Task: estimate the r2SCAN+rVV10 result for Zr(NEtMe)4 adsorbed on bare Ge(100), with buckled dimers (p(2×2)) (coverage 0.39 per nm², intact).
Answer: shortest bond from adsorbate Zr to surface Ge 2.94 angstrom, shortest bond from adsorbate N to surface Ge 2.00 angstrom, largest change in d(Zr–N) from the free to the adsorbed molecule 0.293 angstrom, largest change in d(C–N) from the free to the adsorbed molecule 0.042 angstrom and largest change in d(C–H) from the free to the adsorbed molecule -0.014 angstrom